Calculated properties

Within DFT-r2SCAN, TiCo10B3 (space group #225) is found to have an average Bader volume per Ti atom of 9.1 Å^3, an average Bader volume per Co atom of 10.8 Å^3 and an average Bader volume per B atom of 7.5 Å^3.
Within r²SCAN+rVV10, C11H15N5OS2 (space group P-1) is found to have an average Bader volume per C atom of 8.4 Å^3, an average Bader volume per H atom of 6.2 Å^3, an average Bader volume per O atom of 17.1 Å^3, an average Bader volume per N atom of 14.7 Å^3 and an average Bader volume per S atom of 25.6 Å^3.
PdSnS4 (space group #12) was studied in r²SCAN+rVV10, where its average Bader volume per Pd atom equals 13.9 Å^3, its average Bader volume per Sn atom equals 14.3 Å^3 and its average Bader volume per S atom equals 23.9 Å^3.
Within r²SCAN+U+rVV10, RbCu2NiCl8 (space group P-3) is found to have an average Bader volume per Rb atom of 26.3 Å^3, an average Bader volume per Cu atom of 12.4 Å^3, an average Bader volume per Ni atom of 9.7 Å^3 and an average Bader volume per Cl atom of 26.6 Å^3.